Calculated properties

- Sr5SSe4 (I4/mmm): rMS-RPBEl reciprocal of the direction-averaged inverse hole effective mass 0.502 m₀
- Fe3Co2Ni (P3m1), (11-20) surface, 6.1 Å film: DFT (PBEsol) (remark: not the ground state) surface energy γ 2.77 J/m²
- Rh2Pt7 (P-31m), (10-10) surface, 16.5 Å film: hybrid DFT (HSE06) (remark: doubtful: it includes the strain energy of another functional's geometry) surface energy γ 2.06 J/m²
- Ga2Al3 (R-3m), (10-11) surface, 5.0 Å film: hybrid DFT (HSE06) computed VBM–CBM gap 0.00 eV
- Al1 Au1(010) surface (Pnma), 5.3 Å thick film: DFT (PBEsol) surface energy γ 1.21 J/m²
- Al2In2BN2As3 (Pm): DFT (r2SCAN) computed VBM–CBM gap 0.00 eV
- MgSc2Fe (P4/mmm), (110) surface, 8.8 Å film: MS1 WF 3.59 eV
- Hf2 Pt1 Se4 Te2, neutral missing tellurium atom (next to 3 Hf) in a sheet, supercell size: 27 atoms: HISS computed largest spacing between adjacent energy levels near the Fermi level 0.864 eV, computed energy of the lowest unoccupied state relative to the highest occupied state 0.864 eV
- In5 Ti2 (P4/mbm), substitutional tantalum on the titanium site, on 1 of 8 sublattice sites: DFT (r2SCAN) density of states within about 0.4 eV of the Fermi energy 0.575 states/eV per atom
- Ag8 In2 Mg1(100) surface (C2/m), 13.9 Å thick film: MS-PBEl (remark: doubtful) density of states within about 0.2 eV of the Fermi energy 0.303 states/eV per atom
- Rh2AgAu3Zn6 (I4mm): AM05 computed VBM–CBM gap 0.00 eV
- Ge1 N2 Sr1(110) surface (I-42d), 6.0 Å thick film: TASK conduction band minimum below the vacuum level 0.82 eV